DFT results

When Ni_Ge in argutite (GeO₂) (charge -1, spin 1/2, about D2h symmetry, nucleus: Ni with 6 O at 1.88 to 2.00 Å, part of the defect and with the most spin) is calculated with PBEsol on HSE06 geometries, the spin-up minus spin-down electron count in the atom's Voronoi cell is 0.753 electrons.

When a Ga atom (neighbours O at 1.87, 1.88, 1.89 and 2.05 Å; H at 1.74 Å; nearest metal In at 3.02 Å; 1.74 Å from the defect) at an O vacancy holding two H (charge 0; as two H on metals; the missing O was bonded to 1 In and 2 Ga; nearest metals Ga at 2.0 Å, In at 2.0 Å, Ga at 2.4 Å, Ga at 3.0 Å and Ga at 3.2 Å) in non-crystalline In-Ga oxide of metal composition In:Ga = 1:5 is calculated with r2SCAN meta-GGA (remark: such values missed their lab check; a learned potential made the glass), the ⁷¹Ga QCC (C_Q) is 17.4 MHz and the quadrupolar asymmetry is 0.43.

When a Si atom (in ClH2Si; bonded to 2 H and Cl, and to O of the surface) of reacted SiH2Cl2 (split into ClH2Si (on O) and Cl (on In)) on (111)-oriented bixbyite In₂O₃ with a bare surface (surface concentration Γ = 0.56 nm⁻²) is calculated with r²SCAN ΔSCF on r²SCAN+rVV10 geometries (remark: not checked against measurements; other products may be lower), the Si 2p3/2 core-level shift relative to Si bonded to 2 H and 2 Cl in gas-phase SiH₂Cl₂ is -1.14 eV, the Si 2p3/2 core-level shift excluding final-state screening (vs. Si coordinated to 2 H and 2 Cl in SiH₂Cl₂ gas) is 0.00 eV and the Si 2p3/2 final-state shift with respect to Si bonded to 2 H and 2 Cl in the free SiH₂Cl₂ molecule is -1.14 eV.

We ran HSE06 hybrid DFT on an In vacancy near the interface of pseudomorphic In0.5Ga0.5As on InP(001) (5.1 Å into the In0.5Ga0.5As from interface 1, at a site bonded to 4 As) (remark: one site in one model; a metastable level; this method missed its lab check) and found that its thermodynamic charge transition level ε(-1/-2) referenced to the In₀.₅Ga₀.₅As valence band maximum is 0.34 eV, its EC − Et (-1/-2, In₀.₅Ga₀.₅As) is 0.17 eV, its thermodynamic charge transition level ε(-1/-2) referenced to the InP valence band maximum is 0.81 eV and its EC − Et (-1/-2, InP) is 0.52 eV.

When the reaction In-O + H2 → In-H + H-O of one molecule with one In-O bond in InGaZnO₄ (amorphous) (at one 2.18 Å bond picked as typical, with the attacked In bonded to 5 O, and the leaving O to 1 Ga, 1 Zn and 1 In at angles of 114° and 126° to the bond, in the product) is calculated with r²SCAN+rVV10 (remark: a learned potential made the glass; other bonds change too; reducing the cations instead may be far more favourable), the Bader charge on In at the site of attack is 1.77 e, the Bader effective charge of the departing O atom is -1.32 e, the q_Bader(attacking H of the molecule) is -0.40 e and the Bader charge of the transferred hydrogen is 0.63 e.

When the etch step (*Ge)2Ge(OH)2 + H2O(g) + H2O(g) → (*Ge)Ge(OH)3 + *GeH + H2O(g) (H2O breaking the Ge-Ge back bond, with a second H2O as the proton's relay; once the site has reacted with 1 H2O) on H-terminated Ge(100)-(2×1) (one H per dimer atom) (cell area 1.28 nm²) is calculated with HSE06-D3(BJ)//r²SCAN+rVV10 (remark: its k-points omit Γ, so the gap may be too wide), the lowest unoccupied energy level of the slab relative to vacuum after the reaction step and removal of any gaseous product is -3.23 eV.

We ran r²SCAN with HSE06 band edges on interstitial Ar in alpha-AlF3 (R-3c) (with the pure elements as reservoirs) (remark: a lower state may be missing; not checked against measurements) and found that its defect formation energy E^f for a mid-gap Fermi level is 3.62 eV and its favored charge state for the Fermi level at the gap center is 0.00 e.

When a Ga atom (neighbours O at 1.82, 1.83 and 1.84 Å; nearest metal Zn at 2.82 Å; 1.81 Å from the defect) with the most spin in its sphere at an O vacancy with one H 3.4 Å away (charge 0; as H on metal; the missing O was bonded to 1 Ga and 3 Zn; the metals nearest to the vacant site are Zn at 1.8 Å, Ga at 1.8 Å, Zn at 2.9 Å, Zn at 3.4 Å and Zn at 3.4 Å) in amorphous indium gallium zinc oxide with an atomic ratio of In:Ga:Zn = 1:1:2 is calculated with HSE06 on r²SCAN geometries (remark: not checked against measurements; a learned potential made the glass; this method's Ga and In couplings were 30 to 70% too small in two measured radicals; the isotropic part lacks core polarization; this form is never the stable one in HSE06), the ⁶⁹Ga isotropic HFC constant is 981 MHz, the principal value of A(⁶⁹Ga) with the smallest magnitude is 919 MHz, the ⁶⁹Ga hyperfine principal value (intermediate in magnitude) is 922 MHz and the largest-magnitude ⁶⁹Ga A-tensor principal component is 1103 MHz.